Calculated properties

Task: estimate the HSE06 (partly with r2SCAN force constants) + T-matrix and Boltzmann transport result for the point defect H$_\text{N}$ in w-AlN (charge state +2, free-carrier scattering neglected, defect concentration 1 × 10²⁰ cm⁻³, T = 300 K, RTA) (remark: the same calculation in r2SCAN missed its lab check on dopants that give free carriers; the defect's scattering is probably a little low).
Answer: upper cutoff frequency for 50% of the cumulative phonon thermal conductivity 3.1 THz and phonon mean free path at 50% cumulative thermal conductivity 740 nm

Q: What does HSE06 (partly with r2SCAN force constants) + T-matrix and Boltzmann transport give for V on Ge's site in diamond-cubic Ge (Fd-3m) (charge -1, 2 unpaired electrons, no free-carrier scattering, 1e20 defects/cm³, 300 K, relaxation-time approximation) (remark: the same calculation in r2SCAN missed its lab check on dopants that give free carriers; leaves out scattering by the defect's spin or reorientation; from a small supercell, whose images affect the defect strongly)?
A: The upper cutoff frequency for 50% of the cumulative phonon thermal conductivity is 1.1 THz and the phonon mean free path at 50% cumulative thermal conductivity is 620 nm.

Task: estimate the r2SCAN + T-matrix and Boltzmann transport result for the point defect Sn$_\text{In}$ in c-In$_2$O$_3$ (S$_6$ site of the In sublattice, net charge +1, 1x10^20 defects per cm^3, RTA solution at 300 K, ignoring scattering by free electrons and holes) (remark: this method missed its lab check on dopants that give free carriers; the defect's scattering is probably a little low).
Answer: upper cutoff frequency for 50% of the cumulative phonon thermal conductivity 1.6 THz and phonon mean free path at 50% cumulative thermal conductivity 120 nm

Task: estimate the PBEsol (partly with r2SCAN force constants) + T-matrix and Boltzmann transport result for the point defect P$_\text{Al}$ in α-Al$_2$O$_3$ (BTE-RTA, T = 300 K, off-centre P with q = -2, n$_{def}$ = 1 × 10^20 cm^-3, phonon–electron scattering omitted) (remark: the same calculation in r2SCAN missed its lab check on dopants that give free carriers; the defect's scattering is probably a little low).
Answer: upper cutoff frequency for 50% of the cumulative phonon thermal conductivity 3.8 THz and phonon mean free path at 50% cumulative thermal conductivity 47 nm

Q: What does PBEsol (partly with r2SCAN force constants) + T-matrix and Boltzmann transport give for the point defect Be$_\text{Si}$ in zinc-blende SiC (charge state -1, 1 unpaired electron, free-carrier scattering neglected, defect concentration 1 × 10²⁰ cm⁻³, T = 300 K, RTA) (remark: the same calculation in r2SCAN missed its lab check on dopants that give free carriers; the defect's scattering is probably a little low; leaves out scattering by the defect's spin or reorientation; may not be converged in the phonon mesh; from a small supercell, whose images affect the defect strongly; sensitive to a small gap between the defect's levels)?
A: The upper cutoff frequency for 50% of the cumulative phonon thermal conductivity is 3.9 THz and the phonon mean free path at 50% cumulative thermal conductivity is 700 nm.

Task: estimate the r2SCAN + T-matrix and Boltzmann transport result for a vacant N lattice site in BN (F$\bar{4}$3m) (charge state +3, free-carrier scattering neglected, defect concentration 1 × 10²⁰ cm⁻³, T = 300 K, RTA) (remark: this method missed its lab check on dopants that give free carriers; the defect's scattering is probably a little low; a lower structure may have been missed; this charge state may not be the stable one).
Answer: upper cutoff frequency for 50% of the cumulative phonon thermal conductivity 6.1 THz and phonon mean free path at 50% cumulative thermal conductivity 400 nm

Task: estimate the HSE06 (partly with r2SCAN force constants) + T-matrix and Boltzmann transport result for F on As's site in zinc-blende AlAs (F-43m) (charge +2, F relaxed off the site, no free-carrier scattering, 1e20 defects/cm³, 300 K, relaxation-time approximation) (remark: the same calculation in r2SCAN missed its lab check on dopants that give free carriers; the defect's scattering is probably a little low).
Answer: upper cutoff frequency for 50% of the cumulative phonon thermal conductivity 1.4 THz and phonon mean free path at 50% cumulative thermal conductivity 350 nm

Q: What does r2SCAN + T-matrix and Boltzmann transport give for the point defect Nb$_\text{Si}$ in diamond cubic Si (Fd$\bar{3}$m) (defect charge -1, spin moment 2 μ$_B$, concentration 1·10²⁰ cm⁻³, RTA solution at T = 300 K, neglecting scattering by free electrons and holes) (remark: this method missed its lab check on dopants that give free carriers; leaves out scattering by the defect's spin or reorientation)?
A: The upper cutoff frequency for 50% of the cumulative phonon thermal conductivity is 1.5 THz and the phonon mean free path at 50% cumulative thermal conductivity is 1100 nm.